Calculated properties

Within r²SCAN, the (100) surface of chalcopyrite MgSnP₂ is found to have a surface energy of 0.9 J/m2.

Within r²SCAN, the (100) surface of triclinic ordered AgIn₀.₅Ga₀.₅TeSe (P1) is found to have a surface energy of 0.3 J/m2.

The (10-11) surface of SrAlSi (P-6m2) was studied in r²SCAN, where its surface energy equals 0.7 J/m2.

Within r²SCAN, the (203̄) surface of monoclinic Bi2 O7 Ti2 (Cc) (remark: perhaps lowered by a distortion) is found to have a surface energy of 0.8 J/m2.

The (321) surface of A15 Mo3Ge (Pm-3n) was studied in PBEsol, where its surface energy equals 2.8 J/m2.

Within r²SCAN, the (001) surface of monoclinic Ca2 Cr1 O12 Re2 (P2₁) (spin-unpolarized) is found to have a surface energy of 0.3 J/m2.

The (0001) surface of rhombohedral Hg6 O24 Pb1 Sr1 Ti8 (R3) was studied in r²SCAN, where its surface energy equals 0.5 J/m2.

Within r²SCAN, the (121) surface of orthorhombic B2 Ni1 Ru1 Ta1 (Imm2) (spin-unpolarized) is found to have a surface energy of 3.0 J/m2.

The (001) surface of orthorhombic Bi1 Nd2 Te4 (Imma) was studied in r2SCAN+rVV10, where its surface energy equals 0.5 J/m2.

The (100) surface of monoclinic Bi2 Cs2 Mo1 O12 V2 (Cc) was studied in r²SCAN, where its surface energy equals 0.3 J/m2.

Within r2SCAN+D3, the (331) surface of cubic Ba2 Cd1 O6 Ta1 (Fm3̄m) is found to have a surface energy of 1.1 J/m2.

Within r²SCAN, the (203) surface of tetragonal Si4 Ta1 W1 (P4/nmm) is found to have a surface energy of 2.4 J/m2.

Within r²SCAN, the (213) surface of tetragonal B2 C1 Ni2 Sm1 (I4/mmm) (spin-unpolarized) is found to have a surface energy of 1.9 J/m2.

The (101̄0) surface of w-InN was studied in r2SCAN+rVV10, where its surface energy equals 1.6 J/m2.

The (10-1) surface of GaAl3S6 (Pc) was studied in r²SCAN, where its surface energy equals 0.6 J/m2.

The (101̄0) surface of hexagonal Ir1 O3 (P6₃22) was studied in r²SCAN, where its surface energy equals 1.1 J/m2.